DFT results

[r2SCAN+rVV10] CsAuI2Br (I4/mmm): total magnetic moment per atom = 0.00 μ_B/atom
[HSE06] LiBa4CuO4(CO3)2 (I-42m): total magnetic moment per atom = 0.00 μ_B/atom
[r²SCAN] Th3Mn2Ge7 (Cmmm): total magnetic moment per atom = 0.00 μ_B/atom
[r2SCAN+rVV10] (NO2)AsF6 (P-1): total magnetic moment per atom = 0.00 μ_B/atom
[r2SCAN+rVV10] Ge2Te2S (Fdd2): total magnetic moment per atom = 0.00 μ_B/atom
[r²SCAN] calcium vanadium oxide (CaV2O6) (C2/m): total magnetic moment per atom = 0.00 μ_B/atom
[r²SCAN] platinum tin silicide (Pt2SnSi2) (P63/mmc): total magnetic moment per atom = 0.00 μ_B/atom
[r2SCAN+rVV10] mercury cadmium osmium selenide (Hg3Cd8OsSe12) (P1): total magnetic moment per atom = 0.00 μ_B/atom